Simulation summary

* MgK4Te3O12 (R-3m, rhombohedral): HSE06 computed Eg^dir 3.62 eV
* TaVCN (R3m): r2SCAN crystallographic density Dx 10.72 g/cm3, cohesive energy (E_coh) 7.14 eV per atom, density of states at the Fermi energy 0.426 per eV per atom
* Mg3Bi2 (P-3m1): HSE06+D3 cell volume per atom 26 Å³ per atom
* Co2Rb5O7 (Cmce, orthorhombic): r2SCAN+U largest atomic magnetic moment 2.85 μ_B, magnetic polarization J 0.00 T, ferromagnetic stabilization energy relative to the lowest competing magnetic order -235 meV per magnetic atom
* AlFeMnTi (F-43m, cubic): r2SCAN cell volume per atom 14 Å³ per atom
* PtLi2P (P6_3/mmc, hexagonal): r2SCAN bulk modulus K 78 GPa
* Ca5CdPb3 (P63/mcm): r2SCAN magnetic moment 0.0 μB per atom
* Ni4CaGe3 (P4/mmm, tetragonal): r2SCAN bulk modulus K 120 GPa
* La4O4TeSe2 (Amm2): r2SCAN enthalpy of formation -3.1 eV per atom
* AuPd2CsS4 (C2/m, monoclinic): r2SCAN+rVV10 crystallographic density Dx 5.23 g/cm3, cohesive energy (E_coh) 3.78 eV per atom
* CsAs (C2221): r2SCAN enthalpy of formation -0.5 eV per atom
* ScRbI3 (Pnma, orthorhombic): r2SCAN+rVV10 crystallographic density Dx 4.42 g/cm3, cohesive energy (E_coh) 3.29 eV per atom, density of states at the Fermi energy 0.083 per eV per atom
* InZr2Hf2 (Cmmm, orthorhombic): r2SCAN bulk modulus K 103 GPa
* Fe3CaO6 (R3, rhombohedral): r2SCAN+U crystallographic density Dx 4.75 g/cm3, energy relative to competing phases 65 meV atom⁻¹
* Cr3Li3Te4I4 (R3m, rhombohedral): r2SCAN magnetocrystalline anisotropy field from self-consistent r2SCAN calculations -22.4 T, self-consistent r2SCAN magnetic hardness parameter 0.00, upper bound on (BH)_max from self-consistent r2SCAN 0 kJ/m³, magnetisation μ_0M computed with the r²SCAN functional 0.26 T
* Li2BO2F (Pmc2_1, orthorhombic): r2SCAN crystallographic density Dx 2.21 g/cm3, energy relative to competing phases 30 meV atom⁻¹, cohesive energy (E_coh) 5.39 eV per atom